We ran harmonic transition-state theory on r2SCAN+rVV10//rev-vdW-DF2 on the reaction AlCpI2* → AlCpI* + I* on Al/Cu-terminated η2-CuAl(001) (axes b < c < a) (remark: the same calculation in rev-vdW-DF2 missed its lab check on barriers; the barrier may be too low, as DFT didn't follow the whole path) and found that its log10 of the reactive sticking coefficient at 300 °C is 0.0. We ran G0W0@ωB97X-D3(BJ)//ωB97X-D3(BJ) on gaseous Sn(OtBu)3 (name: tris(tert-butoxo)tin) (remark: not checked against measurements) and found that its vertical ionization energy from occupied level 1 (counted from the HOMO, degenerate levels as one) is 8.2 eV, its vertical ionization energy from occupied level 2 (counted from the HOMO, degenerate levels as one) is 9.7 eV, its vertical ionization energy from occupied level 3 (counted from the HOMO, degenerate levels as one) is 10.0 eV, its vertical ionization energy from occupied level 4 (counted from the HOMO, degenerate levels as one) is 10.4 eV, its vertical ionization energy from occupied level 5 (counted from the HOMO, degenerate levels as one) is 10.5 eV and its vertical ionization energy from occupied level 6 (counted from the HOMO, degenerate levels as one) is 10.8 eV. We ran r2SCAN on an In atom (bonded to 4 O and 1 H; to 5 O without the defect; 2.12 Å from the defect) at an O vacancy holding one H (charge +1; as H on metal; the missing O was bonded to 1 In and 2 Ga; nearest metals Ga at 1.9 Å, In at 2.2 Å, Ga at 2.4 Å, Ga at 2.9 Å and Ga at 3.5 Å) in amorphous indium gallium oxide with an atomic In:Ga ratio of 1:1 (remark: such values missed their lab check, which had only other elements; a learned potential made the glass) and found that its nuclear quadrupole interaction constant C_Q(¹¹⁵In) is 144 MHz and its asymmetry η$_{Q}$ of the quadrupole coupling tensor is 0.69. We ran r2SCAN molecular dynamics on the recoil ejection of Mo from the surface of S-modified Mo(110) (1.2 S nm⁻² added to the bare surface) (Mo kicked along the outward surface normal with 7.748 eV, bonded by 10 Mo-Mo and 1 Mo-S bonds, 1.66 Å beneath the topmost atom, 0.84 nm² supercell, T = 0 K, single trajectory) and found that its kinetic energy of Mo along the surface normal at t = 14.56 fs is 6.82 eV, its kinetic energy of Mo along the surface normal at t = 27.2 fs is 5.57 eV, its kinetic energy of Mo along the surface normal at t = 44.22 fs is 4.27 eV, its kinetic energy of Mo along the surface normal at t = 63.65 fs is 3.17 eV, its kinetic energy of Mo along the surface normal at t = 82.48 fs is 2.27 eV and its kinetic energy of Mo along the surface normal at t = 112.13 fs is 1.33 eV. We ran r2SCAN on silicon dioxide [P3$_{1}$21] (α-quartz phase, tensile loading in the [2$\bar{1}$$\bar{1}$0] direction, remaining stresses relaxed to zero) (remark: past the first instability in r2SCAN) and found that its dilatation at 27.5% applied strain in tension is 12.7 %. We ran r2SCAN on an O atom (bonded to 4 Zn; 2.69 Å from the defect) at an O vacancy (charge +2; the missing O was bonded to 4 Zn; nearest metals Zn at 1.9 Å, Zn at 2.0 Å, Zn at 2.1 Å, Zn at 2.9 Å and Zn at 3.3 Å) in amorphous In-Zn oxide (In:Zn = 1:5) (remark: such values missed their lab check; a learned potential made the glass) and found that its NQCC C_Q for ¹⁷O is -1.83 MHz and its asymmetry η$_{Q}$ of the quadrupole coupling tensor is 0.89. When Bi substituting for B in cubic boron nitride is calculated with HSE06 (remark: spin-orbit coupling matters here, and is left out; not converged with the cell's size; the host's gap may be too narrow), the double donor level (2+/1+) above E$_{v}$ is 2.73 eV, the double donor level (2+/1+) below E$_{c}$ is 3.06 eV, the donor level (1+/0) above E$_{v}$ is 3.96 eV and the donor level (1+/0) below E$_{c}$ is 1.83 eV. We ran r2SCAN+rVV10//rev-vdW-DF2 on cyclic CH(SiCl)CHCHCHCH adsorbed on Si-terminated Mo$_{5}$Si$_{3}$(110) (remark: the same calculation in rev-vdW-DF2 missed its lab check) and found that its ΔE$_{f}$ [HCl(g)/SiH$_{4}$(g)/CH$_{4}$(g)/H$_{2}$(g) reference] is 4.01 eV. We ran G0W0@ωB97X-D3(BJ)//ωB97X-D3(BJ) on gaseous Ni(acac)2 (name: bis(acetylacetonato)nickel) (remark: not checked against measurements; a ground state's spin is unsure; spin-contaminated) and found that its vertical ionization energy from occupied level 25 (counted from the HOMO, degenerate levels as one) is 16.2 eV, its vertical ionization energy from occupied level 26 (counted from the HOMO, degenerate levels as one) is 16.3 eV, its vertical ionization energy from occupied level 27 (counted from the HOMO, degenerate levels as one) is 16.6 eV, its vertical ionization energy from occupied level 28 (counted from the HOMO, degenerate levels as one) is 17.1 eV, its vertical ionization energy from occupied level 29 (counted from the HOMO, degenerate levels as one) is 18.3 eV and its vertical ionization energy from occupied level 30 (counted from the HOMO, degenerate levels as one) is 19.2 eV. When a Cl atom (bonded to 2 Ga of the surface) of the adsorbed product of the step TiCl4 → TiCl3* + Cl* on bare β-Ga$_{2}$O$_{3}$ (010) surface (θ = 0.73 nm⁻²) is calculated with r2SCAN ΔSCF on r2SCAN+rVV10 geometries (remark: not checked against measurements; the surface is metastable, as it has a lower form; the product may have lower forms), the ΔBE(Cl 2p3/2) vs. Cl bonded to Ti in TiCl$_{4}$(g) is -0.66 eV, the Cl 2p3/2 CLS in the initial-state approximation, relative to Cl bonded to Ti in isolated TiCl$_{4}$ molecules is 0.43 eV and the screening contribution to the Cl 2p3/2 binding energy shift with respect to Cl bound to Ti in gaseous TiCl$_{4}$ is -1.09 eV. We ran HSE06 on r2SCAN geometries on an O atom (bonded to 1 Ga and 3 Zn; 2.50 Å from the defect) at interstitial H (charge -1; as a hydroxyl; nearest metals Zn at 2.6 Å, Zn at 2.6 Å, In at 2.6 Å, In at 2.6 Å and Ga at 2.7 Å) in amorphous phase of In-Ga-Zn-O with 5:1:3 cation stoichiometry (remark: such values missed their lab check; a learned potential made the glass; metals trap two of the electrons, and in HSE06 such forms are almost never as stable as charge +1; includes a lasting rearrangement of the glass) and found that its NQCC C_Q for ¹⁷O is 3.31 MHz. We ran r2SCAN on a Ga atom (bonded to 5 O; 1.99 Å from the defect) at an O vacancy with one H 3.4 Å away (charge +1; as H on metal; the missing O was bonded to 1 In and 3 Ga; the metals nearest to the vacant site are Ga at 1.8 Å, Ga at 2.0 Å, Ga at 2.2 Å, In at 2.7 Å and Ga at 3.3 Å) in amorphous indium gallium oxide with an atomic In:Ga ratio of 1:2 (remark: not checked against measurements; a learned potential made the glass; without the cell's charged background, about 0.2 eV higher per unit of positive charge; with the core hole its sign may differ) and found that its Ga 1s binding energy shift in the initial-state approximation, relative to the Ga mean in the pristine film is -0.13 eV and its Ga 1s binding energy shift in the initial-state approximation, relative to the same atom without the defect is 0.47 eV. When the gas-phase dissociative electron attachment e⁻ + Co(CO)(NO)(PMe3) → Co(CO)(NO)⁻ + PMe3 is calculated with r2SCAN-D4//ωB97X-D3(BJ) (remark: not checked against measurements), the thermochemical reaction threshold ΔE(0 K) is 0.40 eV. We ran r2SCAN+rVV10 on the band of the O-H stretch of hydrogen-bonded OH bonded to two Al (2 modes per cell) at the reacting site before the step O-H* + RuCp2 → O-Ru(C5H5)* + CpH on hydroxylated α-Al$_{2}$O$_{3}$(0001) surface with 15.3 bridging OH groups per nm² (slab model with a cell area of 1.4 nm²) (remark: such values missed their lab check in r2SCAN+rVV10) and found that its ω$_{harm}$ (intensity-weighted mean) is 3583 cm⁻¹ and its ω$_{harm}$ (D in place of H) is 2608 cm⁻¹. When Sn substituting for Zr in monoclinic zirconium oxide (spin magnetic moments of 0 and 1 μB in charge states 0 and -1, respectively) is calculated with HISS (remark: one charge is never the lowest (negative U); such values missed their lab check), the reorganisation energy λ for q = 0, starting at the q = -1 equilibrium geometry is 1.52 eV, the Huang–Rhys factor for lattice relaxation after the charge-state change -1 → 0, evaluated in charge state 0 is 27, the effective vibrational quantum ħΩ at charge 0 along the generalized coordinate Q between charge states 0 and -1 is 53 meV and the effective vibrational quantum ħΩ at charge -1 along the generalized coordinate Q between charge states 0 and -1 is 41 meV. When the band of the antisymmetric deformation of CH3 bonded to C (mixed with the bend of CH bonded to two C and Ru; 2 modes per cell) at the reacting site after the step Ru(EtCp)2 → C14H17Ru* + H* (Ru(EtCp)2 dissociates at a C-H bond of an ethyl's CH3) on p(2×2)-O on Ir(111) at a quarter monolayer in fcc hollows (slab model with a cell area of 1.0 nm²) is calculated with PBEsol (remark: not checked against measurements; the product may have lower forms), the IR intensity per cell with the field normal to the surface is 0.2 km/mol. We ran HSE06 on r2SCAN+rVV10 geometries on Cl-substituted 2H-MoS$_{2}$ (P63/mmc, 6.25% of the S sublattice, 2.3×10²¹ dopants/cm³) (bulk layered, fixed cell of the undoped crystal (r2SCAN+rVV10), periodic neutral dopants, 3m site, SOC excluded) (remark: not checked against measurements; another form is close in energy, and other methods may prefer it; unreliable, as the coarse k-mesh may polarize the carriers falsely) and found that its magnetic moment per dopant atom is 0.96 μB, its on-site magnetic moment of chlorine is 0.06 μB and its moment carried by the atoms neighbouring chlorine is 1.07 μB. When the gas-phase abstraction Al(CH3CH(CH3)O)(CH3)2 + O → Al(CH3CH(CH3)O)(CH2)(CH3) + OH is calculated with r2SCAN-D4//ωB97X-D3(BJ) (remark: the same calculation in ωB97M-V missed its lab check on activation energies; the saddle lies below the separated products), the transition-state enthalpy relative to the separated reactants at 298 K for the triplet pathway is -153.6 kJ mol⁻¹. We ran RPBE//r2SCAN+rVV10 on the etch step *TiCl2 + HF(g) → *TiCl2-F + H (on 1 O), where F is shared with Ti (HF splitting its H-F bond) on TiO$_{2}$(110) (rutile, chlorinated, terminal Cl: 2.6 nm⁻², bridging Cl: 2.6 nm⁻²) (site with one Ti having initial d(Ti–O) = 1.83, 1.84, 1.96, 2.01 Å and d(Ti–Cl) = 2.47, 2.50 Å, cell area 1.15 nm²) (remark: not checked against measurements; a higher saddle may lie on the way; includes the strain of a crowded layer; other bonds change too; sensitive to the slab's thickness; the product isn't quite the equation's; the saddle covers only a later part of the step; the saddle covers only part of the step) and found that its E$_{b}$,rev is 0.97 eV. We ran HSE06 on O-deficient site (V_O) with added N close to the a-Al$_{2}$O$_{3}$/a-InGa$_{3}$Zn$_{2}$O$_{8}$ interface (distance from interface 1 into the amorphous InGa$_{3}$Zn$_{2}$O$_{8}$: 0.3 Å) (remark: one site in one model; the passivant doesn't stay bonded at the defect; its depth differs with its charge) and found that its net magnetic moment (spin only) in charge state +5 is 0.00 μB, its shortest bond distance from the N atom, to a neighbouring O, charge state +5 is 1.080 Å and its intrinsic atomic orbital (IAO) partial charge of N in charge state +5 is 0.40 e. When a free-standing 0.71 nm thick (111) film of elemental silver [Fm$\bar{3}$m] (slab of 3 atomic layers, ordered N adlayer (6.9 atoms/nm²) on the top surface) is calculated with PBEsol on rescaled r2SCAN geometries, the highest atom-resolved magnetic moment is 0.00 μB. When the H$_{3}$PO$_{4}$-promoted aqueous hydrolysis of the B–O bond in the borosilicate glass model cluster B(OH)$_{2}$–OSi(OH)$_{3}$ (1 M etchant, 3 more waters treated explicitly, associative channel) is calculated with ωB97M-V/SMD//B3LYP-D4 (remark: this method missed its lab check), the product-complex free energy at 25 °C, referenced to the free reactants is 21.1 kJ mol⁻¹. When self-trapped holes (a peroxide at charge +2) in amorphous In-Ga-Zn oxide (In:Ga:Zn = 1:1:2) (around an O site at the top of the valence band (atoms within a few Å), original neighbours Zn 1.95 Å, Zn 2.02 Å, In 2.12 Å, In 2.35 Å) is calculated with r2SCAN (remark: a learned potential made the glass; not checked against measurements, and a related check on crystals missed; one site in one model), the transition level (2+/0) below E$_{c}$ is 1.43 eV and the transition level (2+/0) above E$_{v}$ is 0.02 eV. When antipolar o-ZrO$_{2}$ (Pbca) with 12.5% Al cation substitution compensated by 3.12% vacancies on the O sublattice (coherent with the (111) plane of the polar phase at -2% biaxial strain, in its own most stable orientation, one SQS supercell (Zr$_{28}$Al$_{4}$O$_{62}$)) is calculated with r2SCAN (remark: not checked against measurements), the shortest edge length of the pseudo-cubic unit cell is 4.994 Å, the intermediate pseudocubic lattice parameter is 5.045 Å and the length of the longest pseudocubic cell edge is 5.172 Å.